Simulation summary

hcp copper ((11-20) biaxial strain, ε∥ = +3%, ε⊥ = 0) was studied in GFN1-xTB (tight binding), where its energy relative to the unstrained structure equals 11.37 meV per atom and its average in-plane stress (tensile positive) equals 4.020 GPa. RuCo2NiSi8 (Cm) (+2.25% [001]/[010] shear strain) was studied in SevenNet-0 (machine-learned potential) (remark: doubtful: it relaxed to a cell whose proportions differ from the given one's by over 8%), where its energy relative to the unstrained structure equals 0.475 meV per atom and its shear stress equals 0.481 GPa. SrCaSTe (R3m) (+2% uniaxial strain along [0001]) was studied in revTPSS, where its energy relative to the unstrained structure equals 2.094 meV per atom and its axial stress under uniaxial loading (tensile positive) equals 1.168 GPa. GaAlAsSb (R3m) (+6.75% [0001]/[1-100] shear strain) was studied in GGA-PBE, where its energy relative to the unstrained structure equals 10.54 meV per atom and its shear stress equals 1.816 GPa. Li9Sn4 (P63/mmc) (-0.8% equibiaxial strain in (0001)) was studied in PET-MAD-S 1.6 (machine-learned potential), where its energy relative to the unstrained structure equals 0.626 meV per atom and its average in-plane stress (tensile positive) equals -0.671 GPa. Ba2LaNbS6 (C2/m) (-0.8% equibiaxial strain in (001)) was studied in PET-OMAD-S (machine-learned potential), where its energy relative to the unstrained structure equals 0.499 meV per atom and its average in-plane stress (tensile positive) equals -0.389 GPa. Within SevenNet-l3i5 (machine-learned potential), Fe3Co3Zn2C2 (P4mm) ((001) biaxial strain, ε∥ = +2%, ε⊥ = 0) is found to have an energy relative to the unstrained structure of 9.531 meV per atom and an average in-plane stress (tensile positive) of 6.712 GPa. wurtzite gallium monoarsenide (P63mc) (+4.5% [11-20]/[1-100] shear strain) was studied in r²SCAN, where its energy relative to the unstrained structure equals 6.432 meV per atom and its shear stress equals 2.196 GPa.